DFT results

A15 Nb3Si [Pm-3n]
functional: DFT (r2SCAN)
magnetic moment: 0.00 μB per atom

GaAl4Sb5 [Imm2], atoms: as cut
functional: G0W0 from r²SCAN
theoretical band gap by G0W0: 1.78 eV
experiment: Al0.8Ga0.2Sb (alloy, F-43m): band gap 1.49 eV (300 K, cast ingot, p-type 8.6e17 to 2.8e18 cm-3, optical)

Ge6LaRh4 [I-42m]
functional: DFT (r2SCAN)
shear modulus: 62 GPa
Young's modulus: 163 GPa

Ta16W16Ni [R-3m], no spin
functional: DFT (r2SCAN)
density: 17.68 g/cm³
cohesive energy: 7.76 eV/atom
states at Fermi level: 0.724 per eV per atom

Ba4Lu6O13 [Iba2]
functional: DD-r²SCANH with spin-orbit coupling
theoretical band gap: 4.75 eV

KSb2Se4 [P-1], (011) surface
functional: r²SCAN+rVV10
surface energy: 0.26 J/m²

Ba4Pt3O9 [P1]
functional: a search for surface states (r²SCAN)
remark: may differ on a face or cut of like energy; a learned potential puts a cut that couldn't be used 0.39 J/m² lower
theoretical part of the gap that surface states fill: 2.18 eV

ZnHfN2 [Pna21]
functional: hybrid DFT (HSE06)
formation energy: -0.99 eV per atom

OScSn [P4/nmm], (102) surface
functional: DFT (PBEsol)
surface energy: 0.75 J/m²

cubic spinel In2O4Zn
functional: hybrid DFT (HSE06)
complexity factor of the electrons in HSE06: 1
electron mass in HSE06, in the lightest direction: 0.24 mₑ
electron mass in HSE06, in the heaviest direction: 0.24 mₑ
assured complexity factor of the electrons in HSE06: 1
assured density-of-states mass of the electrons in HSE06: 0.24 mₑ
least vertical distance from the electrons' band to the next, near its edge, in HSE06, up to 5 eV: 3.63 eV

CeCu2Ge2 [I4/mmm], (102) surface
functional: DFT (r2SCAN)
surface energy: 1.22 J/m²

Ba2MoO4 [I4/mmm]
functional: DFT (r2SCAN)
volume: 15.7 Å³ per atom